{"compound": "tetragonal Sc5GaTe4", "space_group": "#87", "system": "(1 1 0) surface plane, 12.9 Å thick", "method": "mBEEF", "remark": "doubtful: it includes the strain energy of another functional's geometry", "surface energy γ [J/m^2]": 0.46}
{"compound": "RbNbS3", "space_group": "Cmc21", "system": "(010) surface, 12.2 Å film", "method": "r2SCAN", "remark": "doubtful: it includes the strain energy of another functional's geometry", "surface energy γ [J/m^2]": 0.14}
{"compound": "tetragonal CaZn2AlSi", "space_group": "#119", "system": "(1 0 0) surface plane, 6.0 Å thick", "method": "rev-vdW-DF2", "remark": "doubtful: it includes the strain energy of another functional's geometry", "surface energy γ [J/m^2]": 1.07}
{"compound": "tetragonal LaPb", "space_group": "#141", "system": "(0 0 1) surface plane, 5.5 Å thick", "method": "r²SCAN+SOC", "remark": "doubtful: it includes the strain energy of another functional's geometry", "surface energy γ [J/m^2]": 0.53}
{"compound": "tetragonal ZrIrPtZn", "space_group": "#119", "system": "(1 0 0) surface plane, 4.1 Å thick", "method": "r2SCAN", "surface energy γ [J/m^2]": 2.04}
{"compound": "tetragonal CrCu8", "space_group": "#139", "system": "(0 0 1) surface plane, 3.6 Å thick", "method": "MACE-MPA-0 (machine-learned potential)", "surface energy γ [J/m^2]": 1.41}
{"compound": "tetragonal Cd3Zn2S3Te2", "space_group": "#119", "system": "(1 0 0) surface plane, 8.4 Å thick", "method": "PBEsol", "surface energy γ [J/m^2]": 0.32}
{"compound": "hexagonal vanadium digermanide (VGe2)", "space_group": "#180", "system": "(11-20) surface plane, 8.7 Å thick", "method": "PBEsol", "surface energy γ [J/m^2]": 1.52}
{"compound": "La6Co2Pd", "space_group": "P-31m", "system": "(11-20) surface, 13.9 Å film", "method": "HSE06", "remark": "doubtful: it includes the strain energy of another functional's geometry", "surface energy γ [J/m^2]": 0.79}
{"compound": "orthorhombic V3W2Mo3", "space_group": "#71", "system": "(0 1 0) surface plane, 4.4 Å thick", "method": "r2SCAN", "surface energy γ [J/m^2]": 3.11}
{"compound": "PtAg", "space_group": "Pmmn", "system": "(010) surface, 9.4 Å film", "method": "r2SCAN", "remark": "doubtful: the cells may differ in a second way, such as a distortion that only some of them made, so their differences needn't come from the stated change", "surface energy γ [J/m^2]": 1.13}
{"compound": "monoclinic V10Mo", "space_group": "#12", "system": "(1 0 0) surface plane, 15.9 Å thick", "method": "r²SCAN-L", "remark": "doubtful: it includes the strain energy of another functional's geometry", "surface energy γ [J/m^2]": 2.79}
{"compound": "trigonal Cd2HgSSe2", "space_group": "#156", "system": "(11-20) surface plane, 10.6 Å thick", "method": "PET-OMat-S (machine-learned potential)", "surface energy γ [J/m^2]": 0.23}
{"compound": "monoclinic TeSe5", "space_group": "#5", "system": "(1 0 0) surface plane, 21.1 Å thick", "method": "r2SCAN", "remark": "doubtful: it includes the strain energy of another functional's geometry", "surface energy γ [J/m^2]": 0.24}
{"compound": "monoclinic LiTlHgTe2", "space_group": "#12", "system": "(0 0 1) surface plane, 9.1 Å thick", "method": "HISS", "remark": "doubtful: it includes the strain energy of another functional's geometry", "surface energy γ [J/m^2]": 0.11}
{"compound": "hexagonal CaZnGe", "space_group": "#187", "system": "(11-20) surface plane, 8.4 Å thick", "method": "r2SCAN", "remark": "doubtful: it includes the strain energy of another functional's geometry", "surface energy γ [J/m^2]": 1.13}
{"compound": "cubic Fr2NiCl6", "space_group": "#225", "system": "(1 1 0) surface plane, 10.9 Å thick", "method": "PBEsol", "surface energy γ [J/m^2]": 0.11}
{"compound": "hexagonal BaCu2Si", "space_group": "#194", "system": "(10-10) surface plane, 10.7 Å thick", "method": "optB88-vdW", "remark": "doubtful: it includes the strain energy of another functional's geometry", "surface energy γ [J/m^2]": 1.08}
{"compound": "tetragonal CoAu2Zn5", "space_group": "#139", "system": "(1 0 0) surface plane, 3.9 Å thick", "method": "HSE06", "remark": "doubtful: it includes the strain energy of another functional's geometry", "surface energy γ [J/m^2]": 0.93}
{"compound": "hexagonal Zr2TiN", "space_group": "#194", "system": "(10-10) surface plane, 11.0 Å thick", "method": "LDA", "remark": "doubtful: it includes the strain energy of another functional's geometry", "surface energy γ [J/m^2]": 2.23}
{"compound": "tetragonal V3Ga2", "space_group": "#127", "system": "(1 0 0) surface plane, 6.5 Å thick", "method": "HISS", "remark": "doubtful: it includes the strain energy of another functional's geometry", "surface energy γ [J/m^2]": 2.75}
{"compound": "delafossite copper gallium oxide", "system": "(10-10) surface plane, 5.1 Å thick", "method": "HISS+SOC", "remark": "doubtful: it includes the strain energy of another functional's geometry", "surface energy γ [J/m^2]": 1.42}
{"compound": "hexagonal Ag2V3S6Se", "space_group": "#189", "system": "(10-10) surface plane, 4.7 Å thick", "method": "r2SCAN", "surface energy γ [J/m^2]": 1.02}
{"compound": "tetragonal TaRuCu2", "space_group": "#139", "system": "(1 0 0) surface plane, 5.4 Å thick", "method": "PBEsol", "surface energy γ [J/m^2]": 2.93}
{"compound": "tetragonal MoCoNi2", "space_group": "#139", "system": "(1 0 0) surface plane, 8.7 Å thick", "method": "PET-OMat-S (machine-learned potential)", "surface energy γ [J/m^2]": 2.72}
{"compound": "Pb5S3SeTe", "space_group": "Imm2", "system": "(100) surface, 6.4 Å film", "method": "r2SCAN", "surface energy γ [J/m^2]": 0.56}
{"compound": "tetragonal Fe2Al", "space_group": "#139", "system": "(1 0 0) surface plane, 7.2 Å thick", "method": "PBEsol", "surface energy γ [J/m^2]": 2.58}
{"compound": "tetragonal LuZnSn2", "space_group": "#129", "system": "(1 0 0) surface plane, 8.5 Å thick", "method": "SevenNet-0 (machine-learned potential)", "surface energy γ [J/m^2]": 0.72}
{"compound": "monoclinic MgBeSe2", "space_group": "#8", "system": "(0 1 0) surface plane, 9.6 Å thick", "method": "r2SCAN", "surface energy γ [J/m^2]": 0.45}
{"compound": "orthorhombic TlFeBr4", "space_group": "#52", "system": "(0 0 1) surface plane, 15.2 Å thick", "method": "PBEsol", "remark": "not the ground state", "surface energy γ [J/m^2]": 0.04}
{"compound": "Ca4S3", "space_group": "R-3m", "system": "(10-11) surface, 3.4 Å film", "method": "PBEsol", "surface energy γ [J/m^2]": 0.77}
{"compound": "trigonal Nb2V2CN3", "space_group": "#156", "system": "(11-20) surface plane, 5.8 Å thick", "method": "r²SCAN+D3(BJ)", "remark": "doubtful: it includes the strain energy of another functional's geometry", "surface energy γ [J/m^2]": 3.13}